First-principles data

r²SCAN gives the (010) facet of V2Se3 in No. 8 (15.5 Å film) a net magnetic moment of 0.80 μB/atom.
r2SCAN+D3(BJ)-ATM gives the (10-11) facet of CaIr2O6 in No. 162 (9.9 Å film) (remark: doubtful) a surface energy of 0.99 J/m2.
HSE06 gives a neutral aluminum-site vacancy (8-fold site) in Ru2NiAl2 in No. 107 (25-atom cell, from the pure elements) (remark: doubtful: it includes the strain energy of another functional's geometry) a formation energy of 4.78 eV.
HSE06 gives the (110) facet of BaY4In5 in No. 123 (10.7 Å film) a density of states within about 0.2 eV of the Fermi level of 0.519 states/eV per atom.
r²SCAN predicts that a neutral cobalt-on-iron antisite in FeRh4Co in No. 47 (48-atom cell) (remark: doubtful) has a net spin moment of the cell of 4.579 μB.
HSE06 gives an arsenic dopant on a tellurium site (4-fold site) in scandium(III) telluride (Sc2Te3) in No. 2 (1 in 18) a substitution energy of 1.50 eV.
GGA-PBEsol gives Pb2CdS3 in No. 44 a bulk modulus of 44 GPa.
r2SCAN0 gives Mg2HfGeO6 in R3 a computed band gap of 7.12 eV.
r²SCAN gives a neutral gallium-site vacancy (8-fold site) in BaMg6Ga4 in No. 187 (33-atom cell) a mean outward shift of the defect site's first shell of neighbours of -0.023 Å and a largest shift of a host atom of 0.100 Å.
GGA-PBEsol gives a neutral copper-on-sulfur antisite in a sheet of Cu2CrS4 (28-atom cell) a height between the outermost atoms of 2.755 Å, a mean outward shift of the defect site's first shell of neighbours of 0.139 Å and a largest shift of a host atom of 0.319 Å.
r²SCAN predicts that a neutral zirconium-on-gold antisite in Zr4AuGa in No. 124 (24-atom cell) has a mean outward shift of the defect site's first shell of neighbours of 0.041 Å and a largest shift of a host atom of 0.054 Å.
r2SCAN+rVV10 gives the (010) facet of ordered Cd0.8Hg0.2S0.8Se0.2 in No. 8 (4.2 Å film) an electron affinity of 3.88 eV.
GGA-PBEsol gives a neutral nickel-site vacancy (7-fold site) in HfNiSi in No. 166 (36-atom cell, from the pure elements) a formation energy of 1.44 eV.
GGA-PBEsol predicts that a gallium dopant on a boron site in NbPtB in No. 63 (1 in 10) has a density of states within about 0.4 eV of the Fermi level of 0.420 states/eV per atom.
HSE06 gives the (100) facet of copper germanium selenide (Cu2GeSe3) in No. 36 (17.5 Å film) an electron affinity of 4.14 eV.
MACE-MPA-0 (machine-learned potential) predicts that Pd2CoNiSb8 in No. 2 has a transverse speed of sound in a polycrystal of 2.017 km/s and an elastic Debye temperature of 240.4 K.
r²SCAN gives the (001) facet of PdNi4S8 in No. 216 (9.4 Å film) a work function of 5.54 eV.
rVV10 gives Co3NiSe4S4 in C2/m a volume of 17.4 Å³/atom.
vdW-DF-C09 gives Ta2NbAg6 in No. 166 (remark: doubtful: it includes the strain energy of another functional's geometry) a formation energy of 0.27 eV/atom.
r²SCAN predicts that a sulfur dopant on a bromine site (site 2 of 2) in Cs4HClBr2 in No. 10 (1 in 8) has a net spin moment of the cell of 1 μB and a largest spin moment on one atom of 0.818 μB.
r²SCAN gives the (100) facet of UCu2Si2 in No. 139 (7.8 Å film) a work function of 3.91 eV.
GGA-PBEsol predicts that the (11-20) surface of Co2PdNi4 in R-3m (5.0 Å film) has a work function of 4.57 eV.
vdW-DF-cx predicts that a titanium dopant on a bismuth site (site 2 of 3) in bismuth sulfide (Bi2S3) in No. 2 (1 in 12) (remark: doubtful: the moment doesn't fit the electron count, so bands are partly filled on this k-mesh) has a net spin moment of the cell of 0.836 μB and a largest spin moment on one atom of 0.666 μB.
HSE06 predicts that a neutral copper-on-silver antisite in Au4AgCu2 in No. 55 (28-atom cell) has a density of states within about 0.4 eV of the Fermi level of 0.247 states/eV per atom.
GGA-PBEsol predicts that the (100) surface of ReGa3 in P42/mnm (16.2 Å film) has a density of states within about 0.2 eV of the Fermi level of 0.490 states/eV per atom.
r²SCAN gives the (110) facet of TaSi2C3 in No. 36 (9.8 Å film) a mean distance to the nearest neighbour of 1.876 Å, a distance between the film's outermost nuclei of 8.307 Å and a shortest distance between two atoms of 1.790 Å.
PBEsol+DMFT predicts that V3RuCN in No. 5 has a largest lasting moment of a d shell in the paramagnet of 0.193 μB, a largest instantaneous moment of a d shell of 1.808 μB and a mass enhancement of the quasiparticles of 1.272.
GGA-PBEsol gives the (100) facet of YAgS2 in No. 5 (10.0 Å film) a surface energy of 0.57 J/m2.
N12 predicts that a neutral Ti vacancy (site 1 of 3) in Ti5TaAl2C4 in P-3m1 (48-atom cell, from the pure elements) (remark: doubtful: it includes the strain energy of another functional's geometry) has a formation energy of 5.46 eV.
rVV10 predicts that a neutral Br vacancy (next to 1 Mn and 2 V) in V2MnBr6 in C2/m (27-atom cell) (remark: not the ground state; doubtful: the moment doesn't fit the electron count, so bands are partly filled on this k-mesh) has a net spin moment of the cell of 33.61 μB and a largest spin moment on one atom of 4.500 μB.
r²SCAN predicts that ordered Ta1.5Nb2.5N3 in No. 38 has a density of states within about 0.4 eV of the Fermi level of 0.349 states/eV per atom, a shear modulus (Hill average) of 144.0 GPa, a Young's modulus (Hill average) of 373.6 GPa, a highest zone-centre vibration of the computed cell of 616.9 cm⁻¹, an energy of mixing from Nb4N3 and Ta4N3 in the I4/mmm structure of 4.351 meV/atom and a Poisson's ratio (Hill average) of 0.298.
HSE06 gives a strontium dopant on a barium site in BaCa2Au2 in No. 36 (1 in 6) a density of states within about 0.4 eV of the Fermi level of 0.565 states/eV per atom.